Calculated properties

crystal	symmetry	functional	magnetic moment per atom [μB/atom]
HfW8Ga	P4mm, #99	PBE	0.00
Gd6PdZn3	Immm	r2SCAN	4.94